Simulation summary

At the HSE12s level, As4 Cd2 Si1 Sn1 in I$\bar{4}$2m, tetragonal (under uniaxial strain of +2.4% in the [100] direction) shows a strain energy of 2.468 meV atom⁻¹ and an axial stress under uniaxial loading (tensile positive) of 1.301 GPa. According to PET-OMAD-S (machine-learned potential), Ga2AlP2Sb in Cm has a Voigt–Reuss–Hill shear modulus of 38.61 GPa, a modulus of elasticity (Hill average) of 97.45 GPa, a Hill-averaged Poisson ratio of 0.262, an empirical-model Hv of 5.830 GPa, a polycrystalline longitudinal elastic wave velocity v$_l$ of 5.289 km s⁻¹ and an aggregate shear-wave velocity V$_S$ of 3.003 km s⁻¹. At the HISS level, magnesium cyanamide (MgCN$_2$) in P6$_3$/mmc, hexagonal shows a calculated VBM–CBM gap of 5.63 eV. According to DFT-r2SCAN, Cu2 O4 Pb1 Zn1 in C2/m, monoclinic has an E$_{form}$ of -0.94 eV per atom. At the SevenNet-l3i5 (machine-learned potential) level, Cu1 In1 Ti2 in P4/mmm, tetragonal shows a bulk modulus B$_0$ of 108 GPa. At the PET-MAD-S 1.6+D3(BJ) (machine-learned potential) level, Ag1 In1 Mg2 Te4 in I$\bar{4}$2m, tetragonal (remark: without LO-TO splitting) shows an ω$_{max}$(Γ) of 259 1/cm. According to DFT-HSE06, Ge1 Li2 Pb1 Se1 Te3 in Cm, monoclinic has an average distance d$_{avg}$ from Te to the 3 nearest atoms of 2.743 Å. At the DFT-HSE06 level, Al4 C4 Si1 in P6$_3$mc, hexagonal (under uniaxial strain of +3% in the [1$\bar{1}$00] direction, other dimensions fixed) shows an average nearest-neighbour interatomic distance of 1.944 Å, a d$_{min}$(Al–first shell) of 1.913 Å and a longest center-to-vertex distance in the Al coordination polyhedron of 2.213 Å.